crystal & case & functional & remark & segregation energy from a substitutional site in bulk Mo (negative if bound) [eV] \\
\hline
Mg-doped Σ13 (431)[-111] symmetric tilt grain boundary in bcc Mo & on the most open Mo site of the GB, 1 solute/1.01 nm² & r2SCAN meta-GGA & this method missed its lab check & -0.44 \\
F at the Mo(110)/Ru(0001) coincidence interface & one impurity atom per 1.05 nm² at the lowest-energy interstitial site, commensurate at 15:16 surface unit cells, relative rotation 24.7°, Ru slab under 3% and 0.9% strain & r2SCAN meta-GGA & not checked against measurements; an idealized interface, with no sites tried inside the Ru & -0.82 \\